Computed values

1. ZrSSe/HfS2 van der Waals heterostructure: r2SCAN+rVV10 binding energy 13.8 meV/Å², spacing 3.35 Å, interface dipole 0.0172 eV
2. WSSe/WSeS van der Waals heterostructure: r2SCAN+rVV10 binding energy 17.8 meV/Å², spacing 3.51 Å, interface dipole -0.0506 eV
3. MoSSe on ZrS2: r2SCAN+rVV10 binding energy 15.7 meV/Å², spacing 3.42 Å, interface dipole -0.0812 eV
4. ZrSeS on WSSe: r2SCAN+rVV10 binding energy 15.6 meV/Å², spacing 3.48 Å, interface dipole 0.0888 eV